Relaxed structures from a DFT study of these cases:
- a 2-atom Zn cluster on bare Si(100), with buckled dimers (p(2×2))
- a single Zn adatom on bare Si(100), with buckled dimers (p(2×2))
- a 3-atom Zn cluster on bare Si(100), with buckled dimers (p(2×2))
- a 4-atom Zn cluster on bare Si(100), with buckled dimers (p(2×2))
- a 5-atom Zn cluster on bare Si(100), with buckled dimers (p(2×2))
- a 6-atom Zn cluster on bare Si(100), with buckled dimers (p(2×2))

They can include metastable forms and reference structures, such as a clean host or a free molecule. Learned potentials proposed many of the starting structures, and made any amorphous part.

A slab (H16Si56Zn6), relaxed in PBEsol with the first 32 atoms held:
78
Lattice="10.8715 0 0 0 10.8715 0 0 0 27.7" pbc="T T F"
H 0.814 0.798 2.007
H 6.227 0.815 2
H 1.92 1.904 2.007
H 7.338 1.927 2
H 3.515 3.532 2.007
H 8.969 3.509 2
H 4.622 4.638 2.007
H 10.08 4.621 2
H 6.25 6.233 2.007
H 0.791 6.251 2
H 7.356 7.34 2.007
H 1.903 7.362 2
H 3.533 8.945 2
H 8.951 8.968 2.007
H 4.644 10.056 2
H 10.057 10.074 2.007
Si 0 0 2.928
Si 5.436 0 2.928
Si 2.718 2.718 2.928
Si 8.154 2.718 2.928
Si 0 5.436 2.928
Si 5.436 5.436 2.928
Si 2.718 8.154 2.928
Si 8.154 8.154 2.928
Si 4.077 1.359 4.287
Si 9.513 1.359 4.287
Si 1.359 4.077 4.287
Si 6.795 4.077 4.287
Si 4.077 6.795 4.287
Si 9.513 6.795 4.287
Si 1.359 9.513 4.287
Si 6.795 9.513 4.287
Si 8.152 0.039 5.639
Si 5.474 2.698 5.638
Si 10.838 2.733 5.646
Si 8.157 5.407 5.637
Si 2.706 5.467 5.645
Si 0.032 8.148 5.638
Si 5.395 8.159 5.64
Si 2.736 10.837 5.637
Si 1.335 1.32 6.914
Si 4.117 4.1 6.915
Si 6.751 6.758 6.923
Si 9.552 9.555 6.923
Si 6.841 1.394 7.073
Si 9.484 4.07 7.067
Si 1.369 6.821 7.067
Si 4.039 9.469 7.072
Si 2.7 2.736 8.136
Si 8.138 8.17 8.117
Si 5.439 5.399 8.34
Si 5.478 10.829 8.341
Si 0.038 10.869 8.339
Si 10.807 5.501 8.387
Si 8.162 2.749 8.553
Si 2.687 8.146 8.554
Si 4.041 1.393 9.494
Si 1.389 4.048 9.541
Si 9.369 6.934 9.617
Si 6.882 9.426 9.606
Si 9.603 1.298 9.797
Si 4.139 6.706 9.799
Si 6.793 4.216 9.886
Si 1.22 9.515 9.887
Si 2.299 0.55 10.871
Si 4.888 3.132 10.87
Si 3.115 4.867 10.95
Si 5.967 7.673 10.948
Si 8.634 10.343 10.949
Si 0.569 2.324 10.951
Si 7.765 6.008 11.168
Si 10.296 8.544 11.16
Zn 6.805 0.439 12.082
Zn 0.835 4.593 12.145
Zn 5.007 9.509 12.081
Zn 4.382 1.054 12.164
Zn 10.006 6.305 12.185
Zn 2.629 2.817 12.461

A slab (H16Si56Zn6), relaxed in rev-vdW-DF2 with the first 32 atoms held:
78
Lattice="10.8715 0 0 0 10.8715 0 0 0 27.7" pbc="T T F"
H 0.814 0.798 2.007
H 6.227 0.815 2
H 1.92 1.904 2.007
H 7.338 1.927 2
H 3.515 3.532 2.007
H 8.969 3.509 2
H 4.622 4.638 2.007
H 10.08 4.621 2
H 6.25 6.233 2.007
H 0.791 6.251 2
H 7.356 7.34 2.007
H 1.903 7.362 2
H 3.533 8.945 2
H 8.951 8.968 2.007
H 4.644 10.056 2
H 10.057 10.074 2.007
Si 0 0 2.928
Si 5.436 0 2.928
Si 2.718 2.718 2.928
Si 8.154 2.718 2.928
Si 0 5.436 2.928
Si 5.436 5.436 2.928
Si 2.718 8.154 2.928
Si 8.154 8.154 2.928
Si 4.077 1.359 4.287
Si 9.513 1.359 4.287
Si 1.359 4.077 4.287
Si 6.795 4.077 4.287
Si 4.077 6.795 4.287
Si 9.513 6.795 4.287
Si 1.359 9.513 4.287
Si 6.795 9.513 4.287
Si 8.153 0.036 5.653
Si 5.472 2.699 5.652
Si 10.84 2.732 5.659
Si 8.157 5.409 5.652
Si 2.708 5.464 5.659
Si 0.031 8.147 5.651
Si 5.396 8.159 5.653
Si 2.734 10.84 5.652
Si 1.336 1.324 6.943
Si 4.116 4.098 6.943
Si 6.755 6.764 6.949
Si 9.547 9.549 6.949
Si 6.834 1.388 7.095
Si 9.49 4.074 7.091
Si 1.366 6.815 7.091
Si 4.045 9.476 7.095
Si 2.701 2.735 8.182
Si 8.139 8.168 8.169
Si 5.442 5.401 8.37
Si 10.816 5.492 8.436
Si 5.468 10.838 8.393
Si 0.036 10.866 8.37
Si 8.164 2.745 8.576
Si 2.692 8.143 8.576
Si 4.034 1.4 9.568
Si 1.396 4.041 9.612
Si 9.375 6.928 9.674
Si 6.878 9.431 9.663
Si 9.604 1.303 9.838
Si 4.132 6.704 9.84
Si 6.794 4.201 9.922
Si 1.238 9.516 9.922
Si 4.896 3.134 10.945
Si 2.302 0.539 10.952
Si 0.56 2.322 11.025
Si 3.112 4.877 11.029
Si 5.958 7.67 11
Si 8.636 10.352 11.003
Si 7.76 5.992 11.219
Si 10.312 8.55 11.208
Zn 6.852 0.432 12.264
Zn 4.393 1.047 12.294
Zn 0.815 4.605 12.268
Zn 9.982 6.332 12.321
Zn 5.011 9.461 12.262
Zn 2.624 2.823 12.619

A slab (H16Si56Zn6), relaxed in PBEsol with the first 32 atoms held:
78
Lattice="10.8715 0 0 0 10.8715 0 0 0 27.7" pbc="T T F"
H 0.814 0.798 2.007
H 6.227 0.815 2
H 1.92 1.904 2.007
H 7.338 1.927 2
H 3.515 3.532 2.007
H 8.969 3.509 2
H 4.622 4.638 2.007
H 10.08 4.621 2
H 6.25 6.233 2.007
H 0.791 6.251 2
H 7.356 7.34 2.007
H 1.903 7.362 2
H 3.533 8.945 2
H 8.951 8.968 2.007
H 4.644 10.056 2
H 10.057 10.074 2.007
Si 0 0 2.928
Si 5.436 0 2.928
Si 2.718 2.718 2.928
Si 8.154 2.718 2.928
Si 0 5.436 2.928
Si 5.436 5.436 2.928
Si 2.718 8.154 2.928
Si 8.154 8.154 2.928
Si 4.077 1.359 4.287
Si 9.513 1.359 4.287
Si 1.359 4.077 4.287
Si 6.795 4.077 4.287
Si 4.077 6.795 4.287
Si 9.513 6.795 4.287
Si 1.359 9.513 4.287
Si 6.795 9.513 4.287
Si 8.11 0.044 5.639
Si 5.486 2.668 5.641
Si 10.844 2.746 5.636
Si 8.177 5.411 5.638
Si 0.015 8.139 5.643
Si 5.408 8.182 5.636
Si 2.744 10.849 5.638
Si 2.727 5.428 5.651
Si 1.363 1.367 6.9
Si 4.124 4.031 6.933
Si 6.788 6.792 6.9
Si 9.486 9.541 6.897
Si 1.371 6.784 7.04
Si 6.796 1.359 7.133
Si 9.49 4.057 7.08
Si 4.097 9.536 7.08
Si 10.822 0.053 8.198
Si 2.781 2.646 8.237
Si 5.509 5.373 8.237
Si 8.102 8.204 8.198
Si 0.009 5.42 8.415
Si 2.735 8.146 8.415
Si 5.431 0.002 8.544
Si 8.153 2.724 8.544
Si 1.459 3.966 9.607
Si 4.189 6.696 9.607
Si 9.422 6.89 9.567
Si 1.265 9.604 9.567
Si 9.61 1.305 9.786
Si 3.966 1.375 9.845
Si 6.78 4.188 9.845
Si 6.85 9.416 9.785
Si 4.85 3.305 10.884
Si 3.158 4.997 10.943
Si 10.443 8.583 10.927
Si 8.752 10.275 10.875
Si 0.55 2.223 10.995
Si 5.932 7.605 10.995
Si 2.162 0.384 11.061
Si 7.771 5.992 11.061
Zn 0.488 4.269 12.191
Zn 9.899 6.353 12.214
Zn 3.885 7.668 12.191
Zn 1.802 9.128 12.215
Zn 1.67 6.485 12.332
Zn 0.283 7.87 14.016

A slab (H16Si56Zn6), relaxed in rev-vdW-DF2 with the first 32 atoms held:
78
Lattice="10.8715 0 0 0 10.8715 0 0 0 27.7" pbc="T T F"
H 0.814 0.798 2.007
H 6.227 0.815 2
H 1.92 1.904 2.007
H 7.338 1.927 2
H 3.515 3.532 2.007
H 8.969 3.509 2
H 4.622 4.638 2.007
H 10.08 4.621 2
H 6.25 6.233 2.007
H 0.791 6.251 2
H 7.356 7.34 2.007
H 1.903 7.362 2
H 3.533 8.945 2
H 8.951 8.968 2.007
H 4.644 10.056 2
H 10.057 10.074 2.007
Si 0 0 2.928
Si 5.436 0 2.928
Si 2.718 2.718 2.928
Si 8.154 2.718 2.928
Si 0 5.436 2.928
Si 5.436 5.436 2.928
Si 2.718 8.154 2.928
Si 8.154 8.154 2.928
Si 4.077 1.359 4.287
Si 9.513 1.359 4.287
Si 1.359 4.077 4.287
Si 6.795 4.077 4.287
Si 4.077 6.795 4.287
Si 9.513 6.795 4.287
Si 1.359 9.513 4.287
Si 6.795 9.513 4.287
Si 8.113 0.041 5.651
Si 5.481 2.673 5.655
Si 10.849 2.742 5.652
Si 2.725 5.429 5.665
Si 8.18 5.409 5.651
Si 0.017 8.137 5.657
Si 5.412 8.177 5.651
Si 2.745 10.846 5.651
Si 1.366 1.36 6.928
Si 6.795 6.788 6.928
Si 9.488 9.538 6.922
Si 4.121 4.034 6.962
Si 9.498 4.059 7.104
Si 1.372 6.783 7.07
Si 4.096 9.528 7.104
Si 6.795 1.359 7.151
Si 10.826 0.043 8.237
Si 8.111 8.2 8.237
Si 2.774 2.647 8.276
Si 5.507 5.38 8.276
Si 0.014 5.42 8.462
Si 2.735 8.141 8.462
Si 5.43 -0.001 8.572
Si 8.156 2.725 8.572
Si 9.427 6.891 9.63
Si 1.264 9.599 9.63
Si 1.462 3.963 9.675
Si 4.191 6.693 9.675
Si 9.6 1.297 9.828
Si 6.857 9.426 9.828
Si 3.976 1.378 9.889
Si 6.777 4.178 9.889
Si 0.54 2.219 11.049
Si 4.887 3.268 11.002
Si 3.183 4.972 10.998
Si 5.936 7.615 11.048
Si 10.434 8.592 11.007
Si 8.726 10.3 10.982
Si 2.171 0.381 11.121
Si 7.774 5.983 11.121
Zn 9.897 6.361 12.349
Zn 1.795 9.13 12.349
Zn 0.403 4.202 12.385
Zn 3.954 7.752 12.387
Zn 1.736 6.419 12.47
Zn 0.401 7.752 14.381
